Relaxed structures from a DFT study of interstitial P in MgZn3Se4 (P-43m)

They can include metastable forms and reference structures, such as a clean host or a free molecule. Learned potentials proposed many of the starting structures, and made any amorphous part.

A periodic cell (Mg6PSe24Zn18, charge +3), relaxed in r2SCAN with forces of up to 0.12 eV/Å left:
49
Lattice="-5.7376 -5.7376 5.7376 -5.7376 5.7376 5.7376 -5.7376 0 -11.4751" pbc="T T T"
Se -6.856 -1.135 -10.095
Zn -8.484 0.13 -8.596
Se -9.881 -1.355 -7.215
Se -7.223 1.578 -7.137
Zn -8.528 -2.748 -5.729
Mg -11.398 0.036 -5.699
Mg -5.796 0.056 -5.715
Zn -8.68 2.922 -5.694
P -11.029 -5.383 -5.395
Se -12.923 -1.389 -4.252
Se -7.19 -1.419 -4.184
Se -9.994 1.508 -4.22
Se -9.999 -3.946 -3.966
Zn -3.207 -0.171 -3.266
Zn -14.339 -0.015 -2.832
Zn -8.607 0.059 -2.817
Zn -11.364 2.913 -2.814
Zn -11.591 -2.591 -2.618
Se -4.189 -1.477 -1.464
Se -12.982 1.552 -1.493
Se -7.179 -4.235 -1.418
Se -7.187 1.499 -1.43
Se -9.998 4.325 -1.374
Se -9.966 -1.345 -1.337
Zn -8.567 -2.826 0.022
Mg -5.827 -0.094 -0.014
Mg -11.531 0.1 0.036
Zn -8.648 2.817 0.005
Se -4.139 1.275 1.259
Se -10.072 -4.149 1.461
Se -13.003 -1.397 1.479
Se -9.997 1.473 1.517
Se -7.175 4.227 1.517
Se -7.171 -1.535 1.586
Zn -5.507 2.604 2.603
Zn -11.491 2.837 2.846
Zn -11.537 -2.773 2.93
Zn -8.634 -0.04 2.858
Zn -5.593 -2.797 2.969
Zn -14.308 -0.001 2.976
Se -4.332 4.089 4.068
Se -7.128 1.483 4.22
Se -9.946 -1.491 4.323
Mg -6.967 4.381 4.337
Se -6.846 -4.331 4.595
Zn -8.864 2.483 5.544
Mg -11.468 -0.019 5.744
Zn -8.525 -2.836 5.811
Se -10.028 1.443 7.274

A periodic cell (Mg12PSe48Zn36, charge -1), relaxed in r2SCAN:
97
Lattice="5.7376 11.4751 5.7376 5.7376 5.7376 -11.4751 -5.7376 11.4751 -5.7376" pbc="T T T"
Zn 2.861 11.49 -14.334
Zn 0.028 14.382 -14.338
Zn 2.886 22.953 -14.295
Zn 3.167 16.843 -13.971
Se 4.274 12.895 -12.874
Se 4.281 24.453 -12.922
Se 1.467 15.649 -12.775
Se 4.315 18.676 -12.822
Zn 2.923 8.616 -11.468
Mg -0.001 11.482 -11.481
Mg 0.023 17.297 -11.493
Mg 5.74 22.973 -11.463
Mg 5.735 11.413 -11.42
Zn 2.899 14.262 -11.361
Mg 5.779 17.181 -11.415
Zn 2.877 20.093 -11.409
P 6.689 7.911 -10.444
Se -1.421 15.785 -10.074
Se 1.428 12.931 -9.964
Se 7.213 12.929 -9.976
Se 4.284 15.736 -9.954
Se 1.477 18.702 -9.957
Se 7.203 18.708 -10.008
Se 4.287 21.509 -9.975
Se 7.21 24.442 -9.995
Se 4.159 10.089 -9.935
Zn 2.911 5.792 -8.611
Zn 0.011 8.654 -8.574
Zn -2.878 11.534 -8.593
Zn 5.751 14.327 -8.559
Zn -0.017 14.38 -8.636
Zn 2.888 17.225 -8.56
Zn 5.756 20.102 -8.583
Zn 2.881 22.983 -8.588
Zn 5.753 8.711 -8.549
Zn 2.774 11.5 -8.52
Se -1.541 13.107 -7.252
Se 4.267 7.288 -7.188
Se 4.253 12.945 -7.162
Se 1.47 15.749 -7.201
Se 7.215 15.76 -7.187
Se 4.288 18.704 -7.179
Se 1.48 21.516 -7.186
Se 7.216 21.49 -7.193
Se 4.28 24.451 -7.203
Se 1.336 10.116 -7.105
Se 7.233 10.056 -7.103
Mg -0.002 5.766 -5.752
Zn 2.838 8.717 -5.775
Mg -5.658 11.572 -5.753
Zn -3.039 14.632 -5.837
Zn 2.87 2.91 -5.746
Zn -2.853 8.636 -5.718
Mg 5.746 11.521 -5.676
Zn 2.826 14.327 -5.71
Zn 8.647 14.399 -5.706
Mg -0.006 17.201 -5.73
Mg 5.749 17.226 -5.703
Zn 2.882 20.108 -5.709
Mg -0.32 11.56 -5.621
Se -3.318 11.922 -4.534
Se 1.549 7.213 -4.359
Se 1.399 12.916 -4.265
Se 4.252 15.74 -4.265
Se -1.479 15.763 -4.251
Se 10.068 15.814 -4.264
Se 1.473 18.675 -4.294
Se 7.212 18.72 -4.252
Se 4.267 21.516 -4.255
Se -1.253 9.696 -4.157
Se 4.262 10.037 -4.247
Se 7.229 12.998 -4.239
Zn 2.967 5.822 -2.993
Zn 2.829 11.475 -2.865
Zn -0.038 14.322 -2.858
Zn 2.859 17.217 -2.872
Zn 0.019 20.075 -2.886
Zn 5.746 8.651 -2.842
Zn 5.737 14.377 -2.842
Zn 0.173 8.392 -2.75
Se 1.416 4.495 -1.699
Se 4.296 7.22 -1.467
Se 4.244 12.958 -1.477
Se 1.437 15.756 -1.483
Se 7.219 15.787 -1.482
Se 4.259 18.69 -1.489
Se 1.472 21.461 -1.527
Se 1.5 9.974 -1.422
Zn 2.902 8.586 0.039
Mg 5.72 11.5 0.003
Zn 2.847 14.368 -0.019
Se 7.194 12.982 1.443
Se 4.234 15.784 1.431
Se 4.274 10.011 1.474
Zn 2.853 11.491 2.849
Zn 5.707 14.379 2.836
Se 4.238 12.947 4.2

A periodic cell (Mg12PSe48Zn36, charge +1), relaxed in r2SCAN:
97
Lattice="5.7376 11.4751 5.7376 5.7376 5.7376 -11.4751 -5.7376 11.4751 -5.7376" pbc="T T T"
Mg 0.06 17.217 -17.141
Se 1.456 19.01 -15.728
Zn 2.867 16.107 -14.327
Se 4.26 12.859 -12.883
Se 4.284 19.02 -12.909
Se 4.274 24.436 -12.917
Se 1.304 15.433 -12.764
Mg -0.016 17.207 -11.458
Mg 5.679 17.211 -11.519
Mg 5.698 22.907 -11.478
Mg 5.735 11.429 -11.404
Zn 2.889 14.179 -11.332
Zn 2.707 20.207 -11.342
Se 4.214 10.004 -9.956
Se 7.188 12.958 -9.992
Se -1.441 15.693 -9.996
Se 4.252 15.742 -10.017
Se 1.444 18.655 -9.979
Se 7.172 18.655 -10.028
Se 4.252 21.472 -9.962
Se 7.162 24.336 -9.988
Se 1.436 12.854 -9.921
Zn 0.017 8.635 -8.573
Zn -2.877 11.466 -8.59
Zn 0.003 14.314 -8.568
Zn 5.74 14.361 -8.586
Zn 2.866 17.186 -8.574
Zn 8.599 17.207 -8.588
Zn 5.727 20.043 -8.589
Zn 2.821 22.921 -8.574
Zn 8.595 22.897 -8.583
Zn 5.613 25.661 -8.614
Zn 2.816 11.43 -8.499
Zn 5.623 8.742 -8.434
Se 4.25 7.195 -7.174
Se 7.177 10.112 -7.156
Se -1.507 12.945 -7.174
Se 4.255 12.954 -7.209
Se 1.45 15.742 -7.182
Se 7.208 15.751 -7.182
Se 4.258 18.664 -7.188
Se 10.037 18.654 -7.161
Se 1.446 21.448 -7.189
Se 7.2 21.434 -7.188
Se 4.206 24.332 -7.154
Se 1.382 10.042 -7.086
Zn -2.815 14.536 -5.86
Zn 2.836 8.619 -5.717
Mg 5.699 11.548 -5.678
Zn 2.853 14.325 -5.734
Zn 8.619 14.365 -5.715
Mg 5.739 17.215 -5.712
Mg 0.026 17.283 -5.745
Zn 8.601 20.045 -5.716
Zn 2.878 20.081 -5.714
Mg 5.736 22.902 -5.716
Zn 2.851 25.793 -5.712
Mg -0.184 11.502 -5.537
Se -1.313 9.463 -4.423
Se 1.556 7.103 -4.282
Se 4.259 10.009 -4.258
Se 4.28 15.699 -4.292
Se -1.447 15.837 -4.275
Se 1.456 12.957 -4.229
Se 7.227 12.962 -4.241
Se 10.037 15.751 -4.229
Se 1.473 18.71 -4.241
Se 7.204 18.679 -4.234
Se 4.257 21.471 -4.236
P -2.264 12.445 -3.444
Zn 2.948 5.71 -2.87
Zn 5.704 8.6 -2.853
Zn 2.857 11.464 -2.856
Zn 0.149 14.548 -2.91
Zn 2.914 17.203 -2.944
Zn 8.586 17.196 -2.851
Zn 0.136 8.364 -2.783
Zn 5.728 14.328 -2.848
Zn 0.001 20.105 -2.839
Se 1.433 4.333 -1.525
Se 1.429 9.991 -1.474
Se 4.263 12.919 -1.457
Se 7.21 15.715 -1.453
Se 4.321 18.586 -1.545
Se 4.245 7.229 -1.447
Se 1.559 15.822 -1.431
Se 1.488 21.468 -1.415
Zn 2.794 19.83 -0.141
Zn 2.849 8.627 0.031
Mg 5.734 11.458 0.012
Zn 2.875 14.313 0.008
Mg 5.737 17.168 0.02
Se 4.263 10.009 1.492
Se 7.192 12.919 1.493
Se 4.255 15.711 1.487
Zn 2.876 5.796 2.877
Zn 5.729 14.321 2.874

A periodic cell (Mg12PSe48Zn36, charge +3), relaxed in r2SCAN:
97
Lattice="5.7376 11.4751 5.7376 5.7376 5.7376 -11.4751 -5.7376 11.4751 -5.7376" pbc="T T T"
Se 1.414 18.625 -15.779
Zn 0.171 14.289 -14.287
Se 4.212 18.681 -12.994
Se 1.479 15.736 -12.874
Mg 5.734 11.506 -11.454
Zn -2.822 14.359 -11.46
Mg 5.679 17.213 -11.522
Zn 2.855 20.049 -11.455
Mg 5.753 22.923 -11.45
Zn 2.761 8.704 -11.377
Zn 2.899 14.31 -11.427
Mg -0.005 17.211 -11.42
P 4.948 6.718 -10.488
Se 4.271 10.04 -9.983
Se 1.461 12.922 -10.011
Se 7.22 12.96 -9.985
Se -1.464 15.737 -9.969
Se 4.273 15.753 -9.994
Se 1.469 18.679 -9.982
Se 4.27 21.462 -10.015
Zn -0.041 8.618 -8.576
Zn 2.831 11.488 -8.576
Zn 0.002 14.306 -8.602
Zn 5.672 14.294 -8.637
Zn 2.839 17.187 -8.595
Zn 0.003 20.078 -8.595
Zn 5.702 20.078 -8.585
Zn 2.917 22.907 -8.57
Zn 2.784 5.812 -8.499
Zn 5.716 8.714 -8.491
Se 4.29 24.464 -7.252
Se 4.282 7.216 -7.159
Se 1.458 9.994 -7.198
Se 7.245 10.046 -7.165
Se -1.477 12.901 -7.209
Se 4.267 12.93 -7.187
Se 1.463 15.7 -7.212
Se 7.215 15.741 -7.203
Se 4.278 18.65 -7.226
Se 1.472 21.481 -7.194
Se 7.205 21.473 -7.221
Se 10.147 18.591 -7.026
Zn 8.381 14.067 -5.867
Zn -2.833 14.378 -5.853
Mg -0.046 17.124 -5.771
Zn 2.907 20.083 -5.784
Mg 5.725 22.954 -5.75
Mg -0.012 5.709 -5.694
Zn 2.838 8.616 -5.708
Mg 0.006 11.464 -5.724
Mg 5.703 11.453 -5.705
Zn 2.85 14.323 -5.731
Mg 5.711 17.224 -5.709
Se 10.155 15.906 -4.362
Se 1.565 18.536 -4.397
Se 1.463 7.197 -4.259
Se -1.458 9.963 -4.288
Se 1.468 12.927 -4.261
Se -1.51 15.69 -4.255
Se 4.286 15.705 -4.277
Se 4.258 21.473 -4.276
Se 4.258 9.987 -4.245
Se 7.198 12.908 -4.205
Se 7.175 18.681 -4.245
Zn 0.339 19.941 -2.989
Zn 0.153 2.897 -2.887
Zn 2.896 5.776 -2.87
Zn 2.86 11.461 -2.87
Zn 0.012 14.314 -2.877
Zn 2.914 17.157 -2.857
Zn 2.861 22.925 -2.877
Zn -2.819 5.728 -2.84
Zn 0.03 8.601 -2.85
Zn -2.808 11.314 -2.812
Zn 5.72 14.365 -2.833
Se 1.477 4.32 -1.452
Se -1.457 7.215 -1.458
Se 4.276 12.925 -1.472
Se 1.458 15.736 -1.476
Se 4.267 18.648 -1.457
Se -1.389 18.731 -1.498
Se 1.446 21.471 -1.454
Se 4.287 7.215 -1.442
Se 1.478 10.014 -1.44
Se 7.215 15.73 -1.446
Zn 2.858 8.579 -0.013
Mg 5.755 11.49 -0.004
Zn 2.912 14.364 -0.048
Zn 2.869 20.047 -0.006
Se 1.429 12.992 1.406
Se 4.345 9.972 1.541
Se 7.241 12.927 1.456
Se 4.281 15.671 1.529
Se 1.506 18.643 1.464
Zn 2.596 11.317 2.557
Zn 2.864 5.732 2.836
Mg 4.627 10.187 4.425

A periodic cell (Mg12PSe48Zn36, charge +5), relaxed in r2SCAN:
97
Lattice="5.7376 11.4751 5.7376 5.7376 5.7376 -11.4751 -5.7376 11.4751 -5.7376" pbc="T T T"
Zn 0.181 14.317 -14.253
Se 4.2 18.76 -13.007
Se 1.489 15.794 -12.889
Se 4.267 24.418 -12.942
Mg 5.635 17.259 -11.573
Zn 2.887 14.352 -11.44
Mg 0.009 17.255 -11.422
Zn 2.857 20.084 -11.427
Mg 5.791 22.926 -11.415
Zn 2.813 8.711 -11.301
Se 7.1 18.793 -10.109
Se 4.278 10.094 -9.988
Se 1.464 12.949 -10.035
Se 7.21 12.981 -9.997
Se -1.46 15.777 -9.996
Se 4.268 15.803 -10.012
Se 1.477 18.714 -9.977
Se 4.275 21.498 -10.009
Zn 8.065 16.935 -9.14
Zn 8.51 11.385 -8.698
Zn -2.783 11.669 -8.664
Zn 5.602 14.281 -8.697
Zn 0.051 14.386 -8.657
Zn -0.024 8.684 -8.556
Zn 2.833 11.546 -8.579
Zn 2.859 17.241 -8.593
Zn 2.923 22.936 -8.586
Zn 2.808 5.936 -8.521
Zn 5.587 8.733 -8.495
Zn 5.695 20.129 -8.541
Se 4.288 24.488 -7.265
Se 1.483 10.037 -7.202
Se 7.202 10.008 -7.192
Se -1.398 12.986 -7.207
Se 4.267 12.97 -7.174
Se 1.502 15.737 -7.232
Se 7.199 15.776 -7.201
Mg 9.974 15.793 -7.206
Se 4.259 18.709 -7.194
Se 1.47 21.524 -7.208
Se 7.255 21.451 -7.191
Se 4.272 7.248 -7.141
Zn 8.094 13.847 -6.042
Zn -2.746 14.472 -5.892
Zn 2.924 2.949 -5.767
Mg 0.006 17.157 -5.816
Zn 2.887 20.165 -5.778
Mg 5.727 22.96 -5.755
Zn 2.821 8.645 -5.69
Mg 5.645 11.411 -5.728
Mg 0.06 11.517 -5.732
Zn 2.86 14.381 -5.717
Mg 5.684 17.29 -5.688
Zn -2.773 8.577 -5.564
P -5.534 11.703 -5.542
Se 10.297 16.057 -4.42
Se 1.445 7.208 -4.274
Se -1.402 10.049 -4.253
Se -4.258 12.997 -4.267
Se 1.494 12.978 -4.256
Se -1.457 15.747 -4.267
Se 4.261 15.787 -4.265
Se 1.537 18.625 -4.349
Se 4.233 9.995 -4.227
Se 7.112 12.877 -4.197
Se 7.161 18.728 -4.246
Se 4.216 21.524 -4.226
Zn -0.291 19.619 -3.355
Zn 0.178 2.971 -2.926
Zn 2.902 5.807 -2.903
Zn 5.753 8.644 -2.871
Zn 2.879 11.509 -2.869
Zn 0.041 14.346 -2.874
Zn -2.814 5.733 -2.817
Zn 0.043 8.61 -2.849
Zn -2.777 11.369 -2.791
Zn 5.691 14.429 -2.849
Zn 2.885 17.199 -2.81
Se 1.494 4.353 -1.463
Se 4.298 7.233 -1.465
Se -1.467 7.255 -1.468
Se 1.462 10.066 -1.463
Se 4.28 12.972 -1.473
Se 1.461 15.762 -1.459
Se 7.25 15.786 -1.528
Se 4.218 18.746 -1.453
Se 1.327 21.789 -1.186
Zn 2.777 8.545 -0.128
Mg -0.011 5.796 -0.017
Mg 5.785 11.552 -0.044
Zn 2.929 14.393 -0.04
Mg 5.725 17.219 -0.01
Se 7.239 12.992 1.421
Se 4.263 10.041 1.466
Se 4.287 15.712 1.518
Se 1.5 18.669 1.496
Se 4.555 12.832 4.549

A periodic cell (Mg12PSe48Zn36, atomic moments summing to 0.5 μB), relaxed in r2SCAN:
97
Lattice="5.7376 11.4751 5.7376 5.7376 5.7376 -11.4751 -5.7376 11.4751 -5.7376" pbc="T T T"
Zn 3.125 16.8 -13.982
Se 4.258 12.924 -12.917
Se 4.294 18.653 -12.903
Se 4.261 24.431 -12.94
Se 1.437 15.614 -12.785
Zn 2.874 8.65 -11.455
Mg 5.733 11.475 -11.458
Mg 0.017 17.265 -11.483
Zn 2.864 20.075 -11.464
Zn 2.895 14.261 -11.362
Mg 5.778 17.209 -11.428
P 6.822 8.032 -10.349
Se -1.452 15.768 -10.071
Se 4.156 10.134 -9.972
Se 1.412 12.93 -9.973
Se 7.209 12.957 -9.997
Se 4.283 15.748 -9.981
Se 1.467 18.705 -9.989
Se 4.27 21.489 -10.017
Zn 2.857 5.764 -8.616
Zn -0.006 8.638 -8.613
Zn 8.592 11.481 -8.594
Zn -0.033 14.375 -8.632
Zn 5.758 14.363 -8.576
Zn 2.863 17.219 -8.601
Zn 5.73 20.089 -8.613
Zn 2.868 22.96 -8.618
Zn 8.596 22.958 -8.612
Zn 5.741 25.82 -8.616
Zn 5.604 8.732 -8.527
Zn 2.789 11.545 -8.53
Se 4.24 7.237 -7.192
Se 7.2 10.035 -7.161
Se 1.385 10.071 -7.174
Se -1.526 13.032 -7.241
Se 4.266 12.977 -7.18
Se 1.455 15.748 -7.221
Se 7.229 15.778 -7.193
Se 4.27 18.69 -7.211
Se 1.474 21.511 -7.202
Se 7.201 21.487 -7.219
Se 4.267 24.425 -7.223
Zn -2.945 14.642 -5.972
Zn 2.86 8.711 -5.77
Mg -0.008 17.212 -5.752
Mg 5.731 22.95 -5.755
Zn -2.84 8.59 -5.741
Mg -0.147 11.514 -5.696
Mg 5.744 11.525 -5.712
Zn 2.835 14.354 -5.729
Zn 8.622 14.374 -5.724
Mg 5.732 17.228 -5.733
Zn 2.866 20.087 -5.746
Se -3.528 11.891 -4.548
Se 1.518 7.237 -4.372
Se 4.271 10.049 -4.267
Se 1.432 12.933 -4.283
Se 7.218 12.981 -4.256
Se -1.493 15.76 -4.285
Se 4.256 15.751 -4.278
Se 10.021 15.777 -4.257
Se 1.473 18.667 -4.302
Se 7.202 18.709 -4.272
Se 4.26 21.496 -4.283
Se -1.289 9.781 -4.205
Zn 2.96 5.856 -3.012
Zn 5.743 8.658 -2.863
Zn 2.844 11.484 -2.875
Zn -0.026 14.328 -2.898
Zn 5.718 14.36 -2.872
Zn 2.857 17.212 -2.879
Zn -0.002 20.041 -2.904
Zn 2.852 22.97 -2.888
Zn 0.142 8.452 -2.784
Se 1.42 4.511 -1.71
Se 4.289 7.241 -1.479
Se 4.25 12.956 -1.48
Se 1.435 15.747 -1.495
Se 7.197 15.76 -1.489
Se 4.272 18.675 -1.501
Se 1.482 21.413 -1.548
Se 1.49 10.001 -1.444
Mg 0.004 22.894 -0.075
Zn 2.894 8.621 0.022
Mg 5.725 11.496 -0.009
Zn 2.848 14.364 -0.029
Zn 8.601 14.357 -0.034
Mg -0.003 17.225 -0.007
Mg 5.737 17.228 -0.022
Se 7.196 12.971 1.442
Se 4.235 15.777 1.424
Se 4.281 10.025 1.482
Se 1.493 12.967 1.482
Se 1.467 18.695 1.461
Zn 5.73 14.397 2.807
Zn 2.9 11.509 2.885
Se 4.3 13 4.271

A periodic cell (Mg12PSe48Zn36, charge +2, atomic moments summing to 0.6 μB), relaxed in r2SCAN:
97
Lattice="5.7376 11.4751 5.7376 5.7376 5.7376 -11.4751 -5.7376 11.4751 -5.7376" pbc="T T T"
Se 1.446 18.931 -15.672
Se 4.259 12.885 -12.9
Se 4.206 18.939 -12.913
Se 4.277 24.447 -12.92
Se 1.354 15.533 -12.813
Mg 5.703 22.938 -11.467
Mg 5.744 11.459 -11.418
Mg -0.019 17.242 -11.444
Zn 2.905 14.221 -11.343
Zn 2.675 20.249 -11.304
Se 4.239 10.001 -9.989
Se 1.443 12.876 -9.954
Se 7.196 12.975 -9.998
Se -1.439 15.703 -10.006
Se 4.251 15.761 -10.006
Se 1.448 18.667 -9.963
Se 7.178 18.663 -10.022
Se 4.266 21.481 -9.967
Se 7.19 24.373 -9.992
Zn 0.025 8.612 -8.591
Zn 2.854 11.457 -8.551
Zn 0.014 14.329 -8.586
Zn 5.748 14.377 -8.587
Zn 2.876 17.207 -8.554
Zn 8.601 17.205 -8.593
Zn 5.728 20.044 -8.586
Zn 2.825 22.93 -8.578
Zn 8.599 22.897 -8.589
Zn 5.625 25.688 -8.624
Zn 5.589 8.764 -8.408
Se 4.242 7.191 -7.179
Se 1.448 10.012 -7.156
Se 7.182 10.116 -7.171
Se -1.489 12.939 -7.188
Se 4.259 12.966 -7.223
Se 1.455 15.745 -7.192
Se 7.209 15.759 -7.185
Se 4.266 18.677 -7.179
Se 10.034 18.663 -7.172
Se 7.205 21.441 -7.198
Se 1.458 21.459 -7.186
Se 4.227 24.353 -7.166
Zn -2.783 14.532 -5.873
Zn 2.864 14.339 -5.751
Mg 0.036 17.283 -5.752
Zn 2.863 8.625 -5.702
Mg -0.038 11.492 -5.688
Mg 5.705 11.565 -5.688
Zn 8.612 14.369 -5.722
Mg 5.732 17.208 -5.713
Zn 8.598 20.048 -5.727
Zn 2.883 20.086 -5.712
Mg 5.74 22.905 -5.732
Se -1.246 9.548 -4.451
Se 1.548 7.11 -4.289
Se 4.272 10.023 -4.259
Se 4.268 15.707 -4.282
Se -1.447 15.832 -4.27
Se 7.21 18.674 -4.252
Se 1.464 12.946 -4.246
Se 7.229 12.968 -4.244
Se 10.032 15.758 -4.233
Se 1.48 18.704 -4.244
Se 4.278 21.471 -4.24
P -2.211 12.57 -3.518
Zn 2.944 5.708 -2.864
Zn -2.807 10.338 -2.909
Zn 2.875 11.473 -2.851
Zn 5.729 14.334 -2.855
Zn 0.165 14.531 -2.936
Zn 2.894 17.197 -2.922
Zn 8.575 17.2 -2.856
Zn -0.002 20.093 -2.863
Zn 2.87 22.947 -2.883
Zn 0.168 8.371 -2.764
Zn 5.708 8.617 -2.841
Se 1.436 4.314 -1.506
Se 4.25 7.226 -1.45
Se 1.457 9.993 -1.474
Se 4.267 12.93 -1.458
Se 7.211 15.716 -1.457
Se 4.319 18.595 -1.53
Se 1.526 15.798 -1.419
Se 1.5 21.472 -1.447
Zn 2.809 19.873 -0.146
Zn 2.882 8.629 0.033
Mg -0.008 11.438 -0.014
Mg 5.744 11.469 0.006
Zn 2.879 14.309 0.013
Zn 8.592 14.325 0.015
Mg 5.738 17.16 0.014
Mg 0.025 22.91 0.01
Se 4.276 10.022 1.488
Se 7.2 12.932 1.485
Se 4.258 15.714 1.486
Zn 2.874 5.818 2.873
Zn 5.729 14.317 2.868

A periodic cell (Mg12PSe48Zn36, charge +4, atomic moments summing to 0.7 μB), relaxed in r2SCAN:
97
Lattice="5.7376 11.4751 5.7376 5.7376 5.7376 -11.4751 -5.7376 11.4751 -5.7376" pbc="T T T"
P 0.222 17.479 -16.962
Se 1.444 18.803 -15.621
Zn 0.192 14.302 -14.307
Se 1.492 15.762 -12.901
Zn 2.876 14.309 -11.455
Zn -2.803 14.375 -11.505
Zn 2.859 20.06 -11.451
Mg 0.009 17.22 -11.431
Zn 2.832 8.676 -11.315
Se 4.271 10.076 -9.977
Se 1.45 12.935 -10.025
Se -1.463 15.743 -10.001
Se 4.268 15.757 -10.025
Se 1.482 18.683 -9.993
Se 4.287 21.46 -10.015
Zn 5.63 14.265 -8.691
Zn -0.03 8.633 -8.582
Zn 2.813 11.509 -8.588
Zn -0.001 14.328 -8.626
Zn 2.852 17.191 -8.612
Zn 0.012 20.078 -8.62
Zn 2.942 22.896 -8.574
Zn 2.852 5.893 -8.546
Zn 5.714 20.098 -8.549
Zn 5.596 8.776 -8.439
Se 4.318 24.462 -7.279
Se 1.459 10.004 -7.208
Se 7.232 10.046 -7.169
Se -1.484 12.909 -7.222
Se 4.266 12.938 -7.194
Se 1.47 15.709 -7.235
Se 7.24 15.747 -7.22
Se 4.285 18.648 -7.231
Se 7.274 21.428 -7.208
Se 1.483 21.475 -7.212
Se 4.273 7.239 -7.135
Se 10.269 18.576 -6.907
Zn 8.199 13.851 -6.013
Zn -2.78 14.415 -5.846
Mg -0.024 17.15 -5.803
Zn 2.919 20.092 -5.799
Mg 5.758 22.94 -5.779
Zn 2.807 8.618 -5.697
Mg 5.658 11.424 -5.71
Mg 0.008 11.476 -5.742
Zn 2.847 14.339 -5.746
Mg 5.716 17.24 -5.708
Se 10.288 16.045 -4.395
Se 1.57 18.561 -4.393
Se 1.435 7.185 -4.271
Se -1.482 9.992 -4.311
Se 1.473 12.938 -4.28
Se -1.465 15.72 -4.266
Se 4.282 15.723 -4.298
Se 7.185 18.69 -4.257
Se 4.267 21.478 -4.293
Se 4.236 9.973 -4.24
Se 7.159 12.865 -4.198
Zn 0.163 19.887 -3.084
Zn 0.176 2.903 -2.906
Zn -2.801 5.711 -2.851
Zn 2.882 5.762 -2.909
Zn -0.009 8.591 -2.884
Zn 2.855 11.472 -2.885
Zn 0.042 14.328 -2.886
Zn 5.716 14.397 -2.854
Zn 2.925 17.17 -2.857
Zn 2.884 22.963 -2.934
Zn -2.781 11.362 -2.807
Se 1.492 4.312 -1.457
Se -1.467 7.214 -1.472
Se 4.283 7.202 -1.487
Se 1.448 10.017 -1.483
Se 4.28 12.94 -1.497
Se -1.512 12.986 -1.527
Se 1.481 15.746 -1.484
Se 7.277 15.752 -1.532
Se -1.422 18.684 -1.516
Se 4.273 18.664 -1.47
Se 1.405 21.422 -1.541
Zn 2.803 8.532 -0.111
Mg -0.082 11.481 -0.091
Zn 2.932 14.367 -0.057
Mg -0.005 5.763 -0.012
Mg 5.771 11.507 -0.047
Mg 0.037 17.169 0.028
Mg 5.755 17.163 -0.007
Zn 2.885 20.026 0.004
Se 7.245 12.942 1.416
Se 1.386 13.019 1.363
Se 1.474 7.217 1.466
Se 4.297 9.966 1.455
Se 4.306 15.665 1.509
Se 1.514 18.634 1.457
Zn 2.438 11.21 2.341
Zn 2.828 5.686 2.792
Mg 4.295 10.069 4.286

A periodic cell (Mg12PSe48Zn36, charge -1), relaxed in r2SCAN:
97
Lattice="5.7376 11.4751 5.7376 5.7376 5.7376 -11.4751 -5.7376 11.4751 -5.7376" pbc="T T T"
Zn 2.906 11.51 -14.298
Zn 2.858 17.177 -14.336
Se 1.47 15.72 -12.929
Se 4.345 12.878 -12.837
P 2.13 21.984 -12.484
Mg -0.01 11.509 -11.49
Zn 2.885 14.312 -11.471
Mg -0.004 17.197 -11.477
Zn 2.912 20.084 -11.532
Mg 5.739 22.994 -11.458
Mg 5.779 11.375 -11.182
Se 3.922 9.901 -10.222
Se 1.48 18.697 -10.063
Se 1.439 12.968 -9.998
Se 4.279 15.744 -10.026
Se -1.496 15.769 -9.987
Se 4.305 21.513 -9.978
Zn 5.346 8.244 -8.903
Zn 2.863 17.226 -8.658
Zn 5.726 20.091 -8.654
Zn 2.854 22.995 -8.664
Zn -2.815 11.548 -8.625
Zn 2.86 11.459 -8.617
Zn 5.758 14.324 -8.633
Zn -0.003 14.389 -8.599
Zn 5.722 25.826 -8.607
Se 6.133 10.306 -8.183
Se 4.262 18.694 -7.251
Se 1.468 21.511 -7.253
Se 7.126 21.521 -7.285
Se 4.132 7.069 -7.187
Se 1.441 10 -7.214
Se -1.451 12.988 -7.183
Se 4.21 13.02 -7.217
Se 1.449 15.811 -7.229
Se 7.205 15.754 -7.226
Se 9.968 18.657 -7.24
Se 4.239 24.453 -7.204
Zn 8.372 19.968 -5.905
Zn 2.859 8.626 -5.75
Mg 5.799 11.52 -5.827
Zn 2.821 14.387 -5.769
Mg 5.666 17.165 -5.785
Mg -0.023 17.251 -5.755
Zn 2.873 20.108 -5.792
Zn 2.851 2.903 -5.729
Mg -0.036 5.772 -5.71
Zn -2.872 8.625 -5.732
Mg -0.011 11.47 -5.729
Zn -2.901 14.365 -5.708
Zn 8.61 14.375 -5.729
Se 1.458 7.219 -4.256
Se 4.299 10.035 -4.34
Se -4.288 12.851 -4.322
Se 1.458 12.959 -4.291
Se -1.461 15.774 -4.284
Se 4.205 15.762 -4.271
Se 7.099 18.616 -4.295
Se 1.477 18.722 -4.312
Se 4.266 21.503 -4.296
Se -1.456 9.984 -4.246
Se 7.164 13.046 -4.243
Se 9.992 15.775 -4.248
Zn 5.748 8.628 -2.93
Zn 2.884 11.481 -2.929
Zn -0.018 14.356 -2.893
Zn 5.686 14.381 -2.868
Zn 8.485 17.143 -2.879
Zn 2.831 17.244 -2.879
Zn 5.709 20.086 -2.887
Zn 0.117 20.235 -2.937
Zn -0.019 2.897 -2.837
Zn 2.829 5.745 -2.834
Zn -0.014 8.569 -2.818
Zn -2.597 17.366 -2.74
Se 4.275 7.241 -1.51
Se 1.491 10.024 -1.512
Se -1.448 12.904 -1.509
Se 4.232 12.962 -1.485
Se 1.437 15.771 -1.477
Se 4.243 18.695 -1.473
Se 1.56 21.558 -1.492
Se 1.426 4.292 -1.411
Se 7.123 15.741 -1.425
Se -1.244 18.938 -1.427
Mg 5.766 11.537 -0.05
Zn 2.893 8.655 -0.034
Mg 0.01 11.457 -0.033
Zn 2.842 14.366 -0.016
Se 4.314 10.072 1.41
Se 1.455 12.944 1.44
Se 1.608 7.274 1.491
Se 7.2 12.982 1.482
Se 4.248 15.752 1.479
Se 1.496 18.705 1.497
Zn 2.864 11.46 2.819
Mg 5.71 11.43 5.679
